Computed values

- La2S3 in No. 62, p-type carriers: r²SCAN + spin-orbit coupling (remark: The undoped crystal's own electrons and holes change the coefficient by 10 μV/K or more up to 10¹⁸ per cm³ at 900 K, and the second set's often at heavier doping and lower temperature too. Those values hang on the gap, and on giving electrons and holes the same relaxation time. r2SCAN usually makes a gap too narrow. HSE06 gives these bands a gap of 1.68 eV) thermopower at room temperature for a doping level of 1e+18 cm⁻³ 577 μV/K, thermopower at room temperature for a doping level of 1e+19 cm⁻³ 385 μV/K, thermopower at room temperature for a doping level of 1e+20 cm⁻³ 223 μV/K, thermopower at room temperature for a doping level of 1e+21 cm⁻³ 98 μV/K
- BaSr2ZrO5 in Immm, holes: r²SCAN + spin-orbit coupling thermopower at room temperature for a doping level of 1e+18 cm⁻³ 760 μV/K, thermopower at room temperature for a doping level of 1e+19 cm⁻³ 562 μV/K, thermopower at room temperature for a doping level of 1e+20 cm⁻³ 364 μV/K, thermopower at room temperature for a doping level of 1e+21 cm⁻³ 172 μV/K
- SrP2 in No. 14, electron carriers: r²SCAN + spin-orbit coupling (remark: The undoped crystal's own electrons and holes change the coefficient by 10 μV/K or more up to 10¹⁸ per cm³ at 900 K, and the second set's often at heavier doping and lower temperature too. Those values hang on the gap, and on giving electrons and holes the same relaxation time. r2SCAN usually makes a gap too narrow. HSE06 gives these bands a gap of 1.44 eV) thermopower at room temperature for a doping level of 1e+18 cm⁻³ -436 μV/K, thermopower at room temperature for a doping level of 1e+19 cm⁻³ -242 μV/K, thermopower at room temperature for a doping level of 1e+20 cm⁻³ -90 μV/K, thermopower at room temperature for a doping level of 1e+21 cm⁻³ -50 μV/K
- Sn5Bi2S8 in No. 164, electron carriers: r²SCAN + spin-orbit coupling (remark: The undoped crystal's own electrons and holes change the coefficient by 10 μV/K or more up to 10²⁰ per cm³ at 300 K, up to 10²⁰ at 600 K and up to 10²⁰ at 900 K, and the second set's often at heavier doping and lower temperature too. Those values, of which some even have their sign reversed, hang on the overlap, and on giving electrons and holes the same relaxation time. r2SCAN can close a real gap. HSE06 gives these bands no gap) thermopower at room temperature for a doping level of 1e+18 cm⁻³ 12 μV/K, thermopower at room temperature for a doping level of 1e+19 cm⁻³ 12 μV/K, thermopower at room temperature for a doping level of 1e+20 cm⁻³ 15 μV/K, thermopower at room temperature for a doping level of 1e+21 cm⁻³ -33 μV/K
- Mo2ZnO7 in No. 4, electron carriers: r²SCAN + spin-orbit coupling thermopower at room temperature for a doping level of 1e+18 cm⁻³ -735 μV/K, thermopower at room temperature for a doping level of 1e+19 cm⁻³ -536 μV/K, thermopower at room temperature for a doping level of 1e+20 cm⁻³ -339 μV/K, thermopower at room temperature for a doping level of 1e+21 cm⁻³ -149 μV/K
- BiMgSrF in No. 129, p-type carriers: r²SCAN + spin-orbit coupling (remark: The undoped crystal's own electrons and holes change the coefficient by 10 μV/K or more up to 10¹⁸ per cm³ at 900 K, and the second set's often at heavier doping and lower temperature too. Those values hang on the gap, and on giving electrons and holes the same relaxation time. r2SCAN usually makes a gap too narrow. HSE06 gives these bands a gap of 0.78 eV) thermopower at room temperature for a doping level of 1e+18 cm⁻³ 453 μV/K, thermopower at room temperature for a doping level of 1e+19 cm⁻³ 256 μV/K, thermopower at room temperature for a doping level of 1e+20 cm⁻³ 76 μV/K, thermopower at room temperature for a doping level of 1e+21 cm⁻³ 52 μV/K
- BiInPd2Zr2 in No. 122, electron carriers: HSE06 + spin-orbit coupling thermopower at room temperature for a doping level of 1e+18 cm⁻³ -539 μV/K, thermopower at room temperature for a doping level of 1e+19 cm⁻³ -343 μV/K, thermopower at room temperature for a doping level of 1e+20 cm⁻³ -160 μV/K, thermopower at room temperature for a doping level of 1e+21 cm⁻³ -37 μV/K
- Ti3PbO7 in No. 11, p-type carriers: HSE06 + spin-orbit coupling thermopower at room temperature for a doping level of 1e+18 cm⁻³ 641 μV/K, thermopower at room temperature for a doping level of 1e+19 cm⁻³ 442 μV/K, thermopower at room temperature for a doping level of 1e+20 cm⁻³ 246 μV/K, thermopower at room temperature for a doping level of 1e+21 cm⁻³ 67 μV/K
- β-Zr2N2S, p-type carriers: r²SCAN + spin-orbit coupling (remark: The undoped crystal's own electrons and holes change the coefficient by 10 μV/K or more up to 10¹⁸ per cm³ at 900 K, and the second set's often at heavier doping and lower temperature too. Those values hang on the gap, and on giving electrons and holes the same relaxation time. r2SCAN usually makes a gap too narrow. HSE06 gives these bands a gap of 1.43 eV) thermopower at room temperature for a doping level of 1e+18 cm⁻³ 404 μV/K, thermopower at room temperature for a doping level of 1e+19 cm⁻³ 213 μV/K, thermopower at room temperature for a doping level of 1e+20 cm⁻³ 65 μV/K
- delafossite AgRhO2 in R-3m, electrons: r²SCAN + spin-orbit coupling (remark: The undoped crystal's own electrons and holes change the coefficient by 10 μV/K or more up to 10¹⁹ per cm³ at 900 K, and the second set's often at heavier doping and lower temperature too. Those values hang on the gap, and on giving electrons and holes the same relaxation time. r2SCAN usually makes a gap too narrow. HSE06 gives these bands a gap of 2.12 eV) thermopower at room temperature for a doping level of 1e+18 cm⁻³ -559 μV/K, thermopower at room temperature for a doping level of 1e+19 cm⁻³ -362 μV/K, thermopower at room temperature for a doping level of 1e+20 cm⁻³ -176 μV/K, thermopower at room temperature for a doping level of 1e+21 cm⁻³ -52 μV/K
- CaMg3(CO3)4 in R32, holes: HSE06 + spin-orbit coupling (remark: The holes are so heavy that they may hop rather than move in bands, which the calculation assumes) thermopower at room temperature for a doping level of 1e+18 cm⁻³ 792 μV/K, thermopower at room temperature for a doping level of 1e+19 cm⁻³ 593 μV/K, thermopower at room temperature for a doping level of 1e+20 cm⁻³ 394 μV/K, thermopower at room temperature for a doping level of 1e+21 cm⁻³ 188 μV/K
- Mg4Te3Se in No. 160, electron carriers: HSE06 + spin-orbit coupling thermopower at room temperature for a doping level of 1e+18 cm⁻³ -300 μV/K, thermopower at room temperature for a doping level of 1e+19 cm⁻³ -126 μV/K, thermopower at room temperature for a doping level of 1e+20 cm⁻³ -33 μV/K